First-principles data

| compound | symmetry | case | functional | remark | result |
|---|---|---|---|---|---|
| Si | Fd-3m, cubic | ordered Al-for-Si substitution (1 per 16 Si sites), neutral Si<sub>15</sub>Al supercell, space group F-43m, (111)[11-2] shear, all other stress components relaxed | HSE06 on r2SCAN geometries | not checked against measurements; earlier instabilities weren't tested | ideal shear strength (estimated at r2SCAN's peak strain) 8.51 GPa |
| SiC | F-43m | in shear on (111) along [1-10], other stresses relaxed | PBEsol | the same calculation in r2SCAN missed its lab check | ideal shear strength (first peak of the true stress) 29.3 GPa |